Computed values

## a bilayer of ZrSSe (S-Zr-Se from the bottom) on PtSe2 in AbC AcB stacking, sites lettered from the bottom, anions in capitals, strained to a common lattice
r2SCAN+rVV10 results
remark: not checked against measurements
E_VBM − E_vac (top-side vacuum, k at 0.17 of Γ→K): -5.950 eV
layer 1 contribution to the VBM (layers counted from the bottom): 91 %
layer 2 contribution to the VBM (layers counted from the bottom): 9 %
conduction band minimum at M relative to the top vacuum level: -5.250 eV
fraction of the CBM state localized on layer 1 from the bottom: 1 %
fraction of the CBM state localized on layer 2 from the bottom: 99 %

## hexagonal GaN, defect pair of a Sc atom occupying a Ga lattice site and a Ge atom occupying a Ga lattice site, charge +1
r2SCAN results
remark: such values missed their lab check
N 1s E_B(defective) − E_B(pristine) in the initial-state picture for an atom 1.1 Å from the defect centre: 0.50 eV
initial-state N 1s BE shift vs. the perfect crystal (avg. of 2 atoms, 2.5 Å from defect center): 0.95 eV
initial-state N 1s core-level binding-energy shift relative to the perfect crystal (single atom 2.6 Å from the defect center, lower value of the 2 inequivalent sites at that distance): -0.08 eV
initial-state ΔE_B(N 1s) w.r.t. perfect crystal (one atom at r = 2.6 Å from defect center, higher-valued of 2 site types at this r): -0.01 eV
N 1s E_B(defective) − E_B(pristine) in the initial-state picture for an atom 3.3 Å from the defect centre: 0.91 eV
initial-state N 1s core-level binding-energy shift relative to the perfect crystal (single atom 3.5 Å from the defect center, lower value of the 2 inequivalent sites at that distance): -0.15 eV

## 4H-SiC, defect pair of a vacant Si site and a Sc atom occupying a Si lattice site, on the hexagonal site of Si and the quasi-cubic site of Si, net spin 3 μB at charge -2 and 2 μB at charge -3
r2SCAN results
remark: the same atoms are lower as another defect; the spin is unsure; the pair isn't bound at some charges; such values missed their lab check
relaxation energy in charge state -2, from the equilibrium geometry of charge state -3: 0.34 eV
S (q = -2, from the q = -3 geometry): 8.4
ħΩ (charge -2, -2/-3 configuration coordinate): 32 meV
relaxation energy in charge state -3, from the equilibrium geometry of charge state -2: 0.38 eV
S (q = -3, from the q = -2 geometry): 9.4
ħΩ (charge -3, -2/-3 configuration coordinate): 34 meV

## pristine Ir(111), surface Ir atom (bonded to H and 9 Ir, and to Si of the adsorbate; 0.1 Å above the adsorbate-free surface's top heavy atom; one of 3 alike) beside the adsorbed product of the step SiH3* → SiH2* + H* (earlier: SiH4 dissociates at its bond to H), coverage 0.98 per nm²
r2SCAN+rVV10 results
remark: one H had left the Si atom beforehand, which the equation doesn't show; the product may have lower forms
Ir–H bond length: 1.79 Å
d_min(Ir–Ir): 2.71 Å
maximum Ir–Ir bond length: 2.82 Å
substrate–adsorbate bond distance d(Ir–Si): 2.30 Å

## amorphous In-Ga oxide (In:Ga = 1:5), O atom (bonded to 2 Ga; to 1 In and 2 Ga without the defect; 2.51 Å from the defect) at interstitial H (charge -1; as H on metal; nearest metals In at 1.7 Å, Ga at 2.3 Å, Ga at 2.7 Å, Ga at 2.9 Å and Ga at 3.0 Å)
LAK on r2SCAN geometries results
remark: such values missed their lab check; a learned potential made the glass; usually not the lowest form at this charge; includes a lasting rearrangement of the glass
C_Q(¹⁷O): -5.92 MHz

## polar orthorhombic (Pca21) Hf0.25Zr0.75O2 with Sc on 12.5% of the cation sites and compensating vacancies on 3.12% of the O sites, stress-free, one quasi-random Zr21Hf7Sc4O62 cell
r2SCAN+rVV10 results
mean Born dynamical charge of Sc: 3.95 e
mean Born dynamical charge of Zr: 5.31 e
mean Born dynamical charge of Hf: 5.19 e
mean Born dynamical charge of O: -2.64 e

## gaseous GaF3(OMe2), name: (dimethyl ether)trifluorogallium
binary-encounter-Bethe (BEB) theory on G0W0 levels//ωB97X-D3(BJ) results
remark: not checked against measurements
electron energy E_max at peak ionization cross section: 102 eV

## clean, distorted cubic TaN(100) surface, surface N atom (bonded to 5 Ta, and to Si of the adsorbate; 0.5 Å below the adsorbate-free surface's top heavy atom) beside intact adsorbed trisilylamine, coverage 0.65 per nm²
r2SCAN ΔSCF on r2SCAN+rVV10 geometries results
remark: its lab check passed, but had no case like this; the thin slab distorts; the surface is metastable, as it has a lower form; the slab is probably too thin, so it may be 0.4 eV off; at best metastable, as a reacted form is lower; a bond of the surface opens
N 1s BE (vs. E_F, one-point calibration to experiment): 397.98 eV
N 1s chemical shift referenced to the substrate's own N 1s line: -0.44 eV
N 1s XPS shift due to initial-state effects, measured from the substrate's own peak: -0.69 eV
final-state component of the N 1s CLS (referenced to the substrate line): 0.25 eV